{"compound": "AgYPo2", "space_group": "#113", "method": "r²SCAN+rVV10", "E_form [eV/atom]": -0.82}
{"compound": "Al4Pa", "space_group": "#65", "method": "r²SCAN", "magnetic moment [μB/atom]": 0.00}
{"compound": "B2 IrAl", "space_group": "Pm-3m", "system": "(110) surface", "method": "r²SCAN", "E_vac − EF [eV]": 5.10}
{"compound": "Mo3O2S7", "space_group": "Amm2", "method": "r²SCAN+D4", "density [g/cm3]": 3.70, "energy relative to competing phases [meV/atom]": 77}
{"compound": "Zn3CuTe4", "space_group": "#31", "method": "GGA-PBE", "density [g/cm3]": 5.62, "energy relative to competing phases [meV/atom]": 43, "energy of cohesion [eV/atom]": 2.39, "DOS at EF [per eV per atom]": 0.42}
{"compound": "Ni3NaO6", "space_group": "#12", "system": "v_O[0] center, O-rich", "method": "r²SCAN", "defect formation enthalpy ΔHf [eV]": 1.63}
{"compound": "Hf10ScN12(2-1-11) surface", "space_group": "#162", "system": "another cut", "method": "r²SCAN", "surface energy γ [J/m2]": 2.18}
{"compound": "PtLa2BaO5", "space_group": "#127", "method": "r²SCAN", "density [g/cm3]": 8.08, "energy relative to competing phases [meV/atom]": -41, "energy of cohesion [eV/atom]": 6.21}
{"compound": "Ga2W5C4", "space_group": "#187", "method": "r²SCAN", "magnetic moment [μB/atom]": 0.00}
{"compound": "4-fold coordinated vacancy with a neighboring Y atom in HfO2 at a relative chemical potential Δμ(O) of −4.5 eV", "method": "VASP (PBEsol, Makov-Payne)", "remark": "Fermi level 2 eV below the conduction edge", "E_form [eV]": 2.00}
{"compound": "TiAsSeS", "space_group": "#164", "method": "r²SCAN", "atomic volume [A^3/atom]": 22.9}
{"compound": "Nb2CAs MAX phase", "method": "r²SCAN", "E_form [eV/atom]": -0.75}
{"compound": "GaAs, doped with 10^16 cm⁻³ Cd, grown at 850 °C with anion share 0.35", "method": "Our DFT code (r²SCAN)", "remark": "an upper limit", "base-10 logarithm of the compensating charge per cubic centimeter": 12}
{"compound": "TaC on 1.2 nm HfO2 and 0.4 nm SiO2, cap plane with 1 Ta, oxygen plane with 3 C", "method": "Our DFT code (LDA)", "VGS(th) [V]": 0.143, "sheet carrier concentration in the channel [10¹²/cm²]": 13.5, "EWF [eV]": 4.33, "ideal work of separation [J/m2]": 9.10}
{"compound": "cesium nitrite (CsNO2)", "space_group": "#14", "method": "HSE", "computed smallest direct gap [eV]": 4.23}
{"compound": "AcPo", "space_group": "#225", "method": "GGA-PBE", "density [g/cm3]": 8.96, "energy of cohesion [eV/atom]": 4.21, "DOS at EF [per eV per atom]": 0.73}
{"compound": "GaCo2Y2", "space_group": "#71", "method": "r²SCAN", "density [g/cm3]": 6.44, "energy relative to competing phases [meV/atom]": 70, "energy of cohesion [eV/atom]": 4.43, "DOS at EF [per eV per atom]": 0.35}
{"compound": "GdOI", "space_group": "#129", "method": "r²SCAN+rVV10", "E_form [eV/atom]": -3.00}
{"compound": "NaAs4O6Cl", "space_group": "#160", "method": "vdW-DF3-opt2", "magnetic moment [μB/atom]": 0.00}
{"compound": "CaBa2H6", "space_group": "#147", "method": "r²SCAN", "density [g/cm3]": 3.55, "energy relative to competing phases [meV/atom]": 31, "energy of cohesion [eV/atom]": 2.86}
{"compound": "Ga3CuTm", "space_group": "#107", "method": "r²SCAN", "density [g/cm3]": 8.54, "energy relative to competing phases [meV/atom]": -13, "DOS at EF [per eV per atom]": 0.18}
{"compound": "SrThN2", "space_group": "R-3m", "method": "r²SCAN", "computed smallest direct gap [eV]": 1.23}
{"compound": "Hf2Al2Ba4O11", "space_group": "#194", "method": "r²SCAN", "density [g/cm3]": 6.86, "energy of cohesion [eV/atom]": 6.53}
{"compound": "α-quartz-type gallium arsenate(01-12) surface", "method": "r²SCAN+rVV10", "ionisation energy I at the semilocal level [eV]": 9.10, "χ (semilocal DFT) [eV]": 5.00}